ordered KI1.5Cl0.5 [P-1] by PET-OMAD-S (machine-learned potential) (remark: doubtful: the cell and its end members may not have kept one structure) → E_mix (ref. KCl2 and KI2, both C2/m) 16.12 meV per atom